{"formula": "splitting of surface-bound Ir(CH3C(O)CC(CH3)O)(CO)2 into surface-bound Ir(CO)2 and CH3C(O)CC(CH3)O on iridium(111)", "xc": "harmonic transition-state theory on rev-vdW-DF2", "remark": "this method missed its lab check on barriers", "decadic logarithm of the forward rate coefficient in s⁻¹ at 200 °C": 8.7, "decadic logarithm of the forward rate coefficient in s⁻¹ at 300 °C": 9.6, "decadic logarithm of the forward rate coefficient in s⁻¹ at 400 °C": 10.2, "log10 of the site-normalized backward rate constant in s⁻¹ at unit coverages, 300 °C": 9.6}
{"formula": "surface reaction BHOC(CH3)(CHC(CH3)(O))_ads → acac_ads + BH_ads on Cu(111)", "case": "acac: acetylacetonate", "xc": "RPBE//rev-vdW-DF2", "remark": "not checked against measurements", "surface reaction energy ΔE, each adsorbate in its own cell [eV]": 0.69}
{"formula": "Al(CH3)3(ads) → Al(CH3)2(ads) + CH3(ads) on Mo(111)", "xc": "rev-vdW-DF2", "remark": "this method puts whole depositions too far uphill", "surface reaction energy ΔE, each adsorbate in its own cell [eV]": 0.03}
{"formula": "[Ru(NH3)3(OH)(H2O)2]+ in aqueous media", "case": "S = 0 state in an octahedral environment", "xc": "B3LYP-D4/C-PCM with no outer waters", "highest normal-mode frequency (harmonic) [cm⁻¹]": 3828}
{"formula": "neodymium lutetium oxide (NdLuO3)", "sg": "No. 62", "xc": "HSE06 on r²SCAN+rVV10 geometries", "remark": "4f levels left out", "calculated bandgap energy [eV]": 6.52}
{"formula": "gaseous Sc(NH2)⁻", "case": "doublet, anion of: amidoscandium", "xc": "ωB97X-D3(BJ)", "ω_harm (mode 1 of 6, numbered by increasing wavenumber) [cm⁻¹]": 315, "ω_harm (mode 2 of 6, numbered by increasing wavenumber) [cm⁻¹]": 347, "ω_harm (mode 3 of 6, numbered by increasing wavenumber) [cm⁻¹]": 530, "ω_harm (mode 4 of 6, numbered by increasing wavenumber) [cm⁻¹]": 1535, "ω_harm (mode 5 of 6, numbered by increasing wavenumber) [cm⁻¹]": 3513, "ω_harm (mode 6 of 6, numbered by increasing wavenumber) [cm⁻¹]": 3601}
{"formula": "Ge(SiH3)F2-H + HF (Ge-H cleavage in water, SiGe cluster model)", "case": "associative pathway, 3 additional explicit waters, etchant concentration 1 mol/L", "xc": "r²SCAN-D4/SMD//B3LYP-D4", "remark": "this method missed its lab check; the change with temperature is unreliable; ωB97M-V's barriers for Ge and SiGe are far above those from measured etch rates", "log10(k_Eyring/s⁻¹) per bond at 80 °C with 1 mol/L etchant": -2.3}
{"formula": "hydroxylated m-ZrO2(-111) with 4.5 bridging OH/nm²", "case": "reaction O-H* + Hf(MeCp)2Me2 → O-Hf(MeCp)Me2* + MeCpH (Hf(MeCp)2Me2 = dimethylbis(methylcyclopentadienyl)hafnium), in-plane cell area 1.33 nm², pressure of the gas 10 Pa", "xc": "transition-state theory on optB88-vdW//r²SCAN+rVV10", "remark": "r2SCAN+rVV10 missed its lab check on sticking probabilities; a lower path may exist; with estimated vibrations", "common logarithm of the forward reaction rate coefficient (per second, from the adsorbed state) at 250 °C": 1.7}
{"formula": "diamond cubic Si", "case": "substitutional Au, charge +1, spin 1, about Cs symmetry, nucleus: Si with 4 Si at 2.35 to 2.36 Å, 5.91 Å from the atom with the most spin, mean of 3 alike", "xc": "PBEsol on HSE06 geometries", "remark": "the ground state is unsure; the isotropic part lacks core polarization", "isotropic part of the ²⁹Si hyperfine tensor [MHz]": -8.02, "anisotropic part b of the silicon-29 hyperfine interaction (where A∥ = a + 2b) [MHz]": -2.15}
{"formula": "C2H6 adsorbed on hydroxylated wurtzite ZnO(10-10), with 3.0 terminal OH, 3.0 bridging OH and 3.0 H2O per nm²", "case": "intact molecule, surface coverage 0.75 nm^-2", "xc": "RPBE-D3//r²SCAN+rVV10", "remark": "not checked against measurements", "adsorption energy (negative if bound) [eV]": -0.29}
{"formula": "C", "sg": "Fd-3m", "case": "Sc on C's site, charge +1, no free-carrier scattering, 1e20 defects/cm³", "xc": "r²SCAN + T-matrix and Boltzmann transport", "remark": "this method missed its lab check on dopants that give free carriers; rough, as its electronic state depends on the k-points", "drop in κ_lat at room temperature [%]": 80, "defect-induced thermal resistivity at room temperature [m K/kW]": 1.7}
{"formula": "amorphous InGaZnO4 (cooled at 270 K/ps)", "case": "O atom (bonded to 3 In and 1 Zn at 1.97 to 2.32 Å), defect-free, quenched sample 4", "xc": "r²SCAN", "remark": "such values missed their lab check; a learned potential made the glass", "¹⁷O QCC (C_Q) [MHz]": 2.24, "η (EFG)": 0.85}
{"formula": "orthorhombic antipolar HfO2 (space group No. 61, Pbca) containing zirconium on 75% of its cation sites", "case": "no applied stress, one SQS realization with cell contents Zr24Hf8O64", "xc": "HSE06 on r²SCAN+rVV10 geometries", "calculated bandgap energy (counting any defect levels) [eV]": 5.55}
{"formula": "gaseous SnCl2I2", "case": "name: dichlorodiiodotin", "xc": "ωB97X-D3(BJ)", "Hirshfeld charge of the tin atom [e]": 0.42, "Hirshfeld charge q(Cl) per atom [e]": -0.17, "Hirshfeld charge q(I) per atom [e]": -0.04}
{"formula": "amorphous indium zinc oxide with an atomic In:Zn ratio of 1:2", "case": "O atom (bonded to 2 In and 2 Zn; 3.81 Å from the defect) at an O vacancy (charge 0; the missing O was bonded to 2 In and 2 Zn; nearest metals In at 1.5 Å, Zn at 1.9 Å, In at 2.6 Å, Zn at 3.0 Å and Zn at 3.0 Å)", "xc": "LAK on r²SCAN geometries", "remark": "such values missed their lab check; a learned potential made the glass; the sign means little, as η is near 1", "¹⁷O QCC (C_Q) [MHz]": -0.93}
{"formula": "interstitial Cl in the subsurface of Al-terminated θ-CuAl2(001)", "case": "1.4 Cl/nm², most stable site at a depth of 2.15–4.3 Å", "xc": "BEEF-vdW on rescaled rev-vdW-DF2 geometries", "remark": "the same calculation in rev-vdW-DF2 missed its lab check on pure metals; metastable, as a structure with a displaced host atom lies lower", "ΔE_abs = E(host + Cl) + ½ E(H2, gas) − E(host) − E(HCl, gas) [eV]": 2.41, "relative energy (on-surface chlorine taken as zero) [eV]": 3.97}